First-principles data

## solid Co(C12H12) (C12H12 has SMILES c1c[cH-]c(CCc2ccc[cH-]2)c1), 18 formula units per primitive cell of the P-3c1 molecular crystal
r2SCAN-D4//rev-vdW-DF2 results
remark: the same calculation in rev-vdW-DF2 missed its lab check on differences between like compounds
sublimation energy excluding zero-point and thermal contributions: 90.1 kJ/mol
molar enthalpy of sublimation at T = 298 K, taken as the electronic sublimation energy minus 2RT: 85.1 kJ/mol
D4 vdW part of the vibrationless sublimation energy: 54.2 kJ/mol

## amorphous In-Ga mixed oxide with a molar In-to-Ga ratio of 3:1, O atom (bonded to 3 In; 3.23 Å from the defect) at interstitial H (charge -1; as H on metal; nearest metals In at 1.8 Å, In at 1.9 Å, In at 3.0 Å, In at 3.1 Å and In at 3.1 Å)
DFT-r2SCAN results
remark: not checked against measurements; a learned potential made the glass; usually not the lowest form at this charge; without the cell's charged background, about 0.2 eV higher per unit of positive charge; with the core hole its sign may differ
ΔE_B(O 1s, initial state) with respect to the pristine-film O average: -0.26 eV
defect-induced initial-state shift in the O 1s binding energy of the same atom: -0.17 eV

## orthorhombic Si2 Ti1 (space group Cmcm, #63), Pt_Si defect, most stable of the symmetry-inequivalent sites, chemical-potential limits from the pure elements or the onset of spontaneous vacancies, other compounds neglected
RPBE on r2SCAN geometries results
remark: not checked against measurements
defect formation energy of dissolved Pt, Ti-rich chemical potentials, bulk Pt reference: -1.67 eV
defect formation energy of dissolved Pt, Si-rich chemical potentials, bulk Pt reference: -0.98 eV

## the transition state of the gas-phase abstraction Ti(N(CH3)2)2Cl2 + NH2 → Ti(CH3NCH2)(N(CH3)2)Cl2 + NH3, doublet path
ωB97X-D3(BJ) results
abs(ν_imag): 1438 cm⁻¹
length of the extra titanium-nitrogen bond connecting the two reaction partners: 2.29 Å
Mayer bond index of the additional Ti–N bond joining the two reactants: 0.37
total Hirshfeld charge of the reactant 1 fragment: -0.08 e
summed atomic spin populations Σρ_spin of the reactant 1 fragment: 0.46